DFT results

rev-vdW-DF2//r2SCAN+rVV10 gives the reaction O-Ru(C5H5)(CO)2* + H2O → O-Ru(OH)(CO)2* + CpH (co-reactant's ligand exchange; following O-H* + RuCpEt(CO)2 → O-Ru(C5H5)(CO)2* + C2H6; the grafted Ru is bonded to one O of the surface) on hydroxylated α-cristobalite SiO2(101) with 4.9 single silanols per nm² (lateral cell area of 1.63 nm²) (remark: r2SCAN+rVV10 missed its lab check on barriers; the path ends above the lowest product, and the step's own rise may be far lower) an E_a,overall incl. desorption (largest energy increase from any state to a later one) of 2.89 eV.
rev-vdW-DF2//r2SCAN+rVV10 gives the ligand transfer F* + Al(C2H5)3 → C2H5* + AlF(C2H5)2, which hands C2H5 to a top In atom (originally bonded to 6 F) on InF3(01-12) (1.17 nm² cell) (remark: r2SCAN+rVV10 missed its lab check on barriers; a lower path may exist; a more strongly bound state lies off this path; the saddle may be that of another motion) an E_a,overall (largest rise from any state to a later one, incl. desorption) of 1.42 eV.
rev-vdW-DF2 gives O out-diffusion at the Ru(10-10) surface (O adlayer at 4.3 at./nm² (3 at./cell), only the most weakly held atom starting below the surface, from its energetically preferred site within a depth of 2.15 Å to its preferred surface site) (remark: not checked against measurements; the saddle leads to a state with another adatom moved) an overall electronic energy barrier (w/o ZPVE) of 0.02 eV.
RPBE on rescaled rev-vdW-DF2 geometries predicts that O diffusion into the stepped Rh(211) surface (9.9 at./nm² of adsorbed O (7 per simulation cell), surface-to-subsurface migration of the weakest-bound atom between its most stable sites, final depth up to 2.15 Å, others as surface spectators) (remark: not checked against measurements; the saddle leads to a state with another adatom moved) has an overall electronic energy barrier (w/o ZPVE) of 1.38 eV.